Simulation summary

According to r2SCAN, Ca2NBr (calcium nitride bromide) (No. 166) has a Ca-projected ⟨ωph⟩ of 205 cm-1, a N-projected ⟨ωph⟩ of 359 cm-1 and a Br-projected ⟨ωph⟩ of 108 cm-1.
According to r2SCAN+U and HSE06, NiAsO3 (No. 1) has an electronic dielectric constant of 3.85, an ionic contribution to the dielectric constant of 4.87, a real part of the refractive index of 1.96, a Δn of 0.061, a below-gap reflectance of 0.106 and an electronic polarisability of 6.99 Å³ per formula unit.
According to r2SCAN, BaMo2O4(PO4)2 (P21/c) has an electron polaron coupling constant α of 10.8 and an averaged LO-phonon energy ELO of 55 meV.
According to r2SCAN + spin-orbit coupling, HgCu2GeTeS3 (No. 8) (remark: The undoped crystal's own electrons and holes change the coefficient by 10 μV/K or more up to 10¹⁸ per cm³ at 300 K, up to 10¹⁹ at 600 K and up to 10²⁰ at 900 K, and the second set's often at heavier doping and lower temperature too. Those values, of which some even have their sign reversed, hang on the gap, and on giving electrons and holes the same relaxation time. r2SCAN usually makes a gap too narrow. HSE06 gives these bands a gap of 0.80 eV) has an undoped Seebeck coefficient along the best-conducting direction at 300 K of -248 μV K⁻¹, an undoped Seebeck coefficient along the best-conducting direction at 600 K of -74 μV K⁻¹, an undoped Seebeck coefficient along the best-conducting direction at 900 K of -63 μV K⁻¹, an undoped Seebeck coefficient along the second-best conducting direction at 300 K of -150 μV K⁻¹, an undoped Seebeck coefficient along the second-best conducting direction at 600 K of -139 μV K⁻¹ and an undoped Seebeck coefficient along the second-best conducting direction at 900 K of -125 μV K⁻¹.
According to r2SCAN, PbAgCs2F6 (No. 225) has a single-axis rms displacement u_rms (Cs, 0 K) of 0.049 angstrom, a single-axis rms displacement u_rms (Ag, 0 K) of 0.040 angstrom, a single-axis rms displacement u_rms (Pb, 0 K) of 0.035 angstrom and a single-axis rms displacement u_rms (F, 0 K) of 0.082 angstrom.
According to r2SCAN, Zn2SeO3F2 (No. 62) (evaluated at temperature T = 600 K) has a median phonon mean free path for heat conduction of 9.4 nm, a median vg of heat-carrying phonons of 2.6 km/s and a median lifetime of the phonons responsible for heat conduction of 3.5 ps.
At the HSE06 + spin-orbit coupling level, GaAlSb2 (R3m) shows a 600 K thermoelectric power (TEP) without doping of -390 μV K⁻¹ and a 900 K thermoelectric power (TEP) without doping of -252 μV K⁻¹.
At the r2SCAN + spin-orbit coupling level, p-type carriers in MgP2 (No. 64) (remark: The undoped crystal's own electrons and holes change the coefficient by 10 μV/K or more up to 10¹⁸ per cm³ at 900 K, and the second set's often at heavier doping and lower temperature too. Those values hang on the gap, and on giving electrons and holes the same relaxation time. r2SCAN usually makes a gap too narrow. HSE06 gives these bands a gap of 1.31 eV) shows a S (900 K, doping 1e+18 cm⁻³) of 610 μV K⁻¹, a S (900 K, doping 1e+19 cm⁻³) of 445 μV K⁻¹, a S (900 K, doping 1e+20 cm⁻³) of 256 μV K⁻¹ and a S (900 K, doping 1e+21 cm⁻³) of 122 μV K⁻¹.
According to r2SCAN, NaLiS (P4/nmm) has an energy above hull (E_hull) of 0.0 meV/atom, a cohesive energy of 3.27 eV/atom and a calculated density of 1.97 g/cm3.
According to r2SCAN, MgCdS2 (Cm) has a phonon free energy Fph(50 K) of 38 meV/atom, a phonon free energy Fph(100 K) of 35 meV/atom, a phonon free energy Fph(200 K) of 17 meV/atom, a phonon free energy Fph(298 K) of -10 meV/atom, a phonon free energy Fph(600 K) of -135 meV/atom and a phonon free energy Fph(1000 K) of -359 meV/atom.
At the r2SCAN+rVV10 and r2SCAN level, AlCd2AgTe4 (No. 121) shows an electron polaron coupling constant α of 0.300, a conduction-band polaron binding energy of 6.4 meV, an electron effective mass including polaronic renormalisation of 0.12 m_e, a Frohlich coupling strength for holes of 0.655, a h⁺ polaron binding energy of 14 meV and an averaged LO-phonon energy ELO of 21 meV.
At the HSE06 + spin-orbit coupling level, RhSi (rhodium silicide) (No. 14) shows a ratio of electrical conductivity to relaxation time at 300 K without doping of 25 ×10¹⁸ per Ω m s, a ratio of electrical conductivity to relaxation time at 600 K without doping of 27 ×10¹⁸ per Ω m s and a ratio of electrical conductivity to relaxation time at 900 K without doping of 31 ×10¹⁸ per Ω m s.
According to r2SCAN, MgSrSbF (No. 129) (evaluated at temperature T = 600 K) has a lattice thermal conductivity κL in the a direction of 1.8 W m⁻¹ K⁻¹, a lattice thermal conductivity along the b axis of 1.8 W m⁻¹ K⁻¹ and a lattice thermal conductivity along [001] of 1.1 W m⁻¹ K⁻¹.
At the r2SCAN+U level, CaCrO(AsO4) (C2/c) shows a highest phonon frequency ω_max of 883 cm-1, an arithmetic mean of the phonon frequencies of 397 cm-1, a first-moment Debye temperature of 762 K, a width of the widest forbidden frequency range between phonon bands of 50 cm-1, a vibrational energy at 0 K of 73.8 meV/atom and a specific heat at constant volume at 298 K of 0.590 J g⁻¹ K⁻¹.
At the r2SCAN+rVV10 level, HfPbTl2S4 (No. 15) (evaluated at temperature T = 300 K) shows a 50% quantile of the κL-weighted phonon frequency distribution of 24 cm-1 and a 90% quantile of the κL-weighted phonon frequency distribution of 90 cm-1.
According to r2SCAN, PdNiTe (No. 62) has a D(EF) with spin-orbit interaction of 0.49 per eV per atom.
According to r2SCAN, Rh2YGe2 (No. 139) (remark: without LO-TO splitting) has a top zone-centre optical mode of 273 cm-1.
At the r2SCAN level, BiCaSbO6 (No. 163) (evaluated at temperature T = 300 K) shows a lattice thermal conductivity along the a axis within a single 100 nm grain of 5.7 W m⁻¹ K⁻¹, a b-axis lattice thermal conductivity of a single 100 nm grain of 5.7 W m⁻¹ K⁻¹ and a single-grain lattice thermal conductivity κl (c axis, 100 nm grain) of 2.4 W m⁻¹ K⁻¹.
According to r2SCAN+U, Sr3NiPtO6 (R-3c) has an average linear CTE at 1000 K of 14.1 ×10⁻⁶ K⁻¹.
According to HSE06 + spin-orbit coupling, conduction-band electrons in Bi2S3 (bismuth sulfide) (No. 166) has a peak τ-scaled power factor σS²/τ at 300 K of 2.8 ×10¹⁰ W/(m K² s), a peak τ-scaled power factor σS²/τ at 600 K of 8.2 ×10¹⁰ W/(m K² s) and a peak τ-scaled power factor σS²/τ at 900 K of 13 ×10¹⁰ W/(m K² s).
At the HSE06 + spin-orbit coupling level, Ba3Sc2S6 (I4/mmm) shows a ratio of electrical conductivity to relaxation time at 900 K without doping of 3.6e-05 ×10¹⁸ per Ω m s.
According to HSE06, aluminogermanate sodalite Al3Li4Ge3O12I has an electronic dielectric constant of 2.59, a real part of the refractive index of 1.61, a Δn of 0.000, a below-gap reflectance of 0.055 and an electronic polarisability of 27.5 Å³ per formula unit.
According to r2SCAN, Li2O2 (lithium peroxide) (No. 189) (evaluated at temperature T = 300 K) has a 50% quantile of the κL-weighted phonon frequency distribution of 149 cm-1 and a 90% quantile of the κL-weighted phonon frequency distribution of 284 cm-1.
According to r2SCAN + spin-orbit coupling, electrons in LaTaO4 (I41/a) has a peak τ-scaled power factor σS²/τ at 300 K of 19 ×10¹⁰ W/(m K² s), a peak τ-scaled power factor σS²/τ at 600 K of 29 ×10¹⁰ W/(m K² s) and a peak τ-scaled power factor σS²/τ at 900 K of 28 ×10¹⁰ W/(m K² s).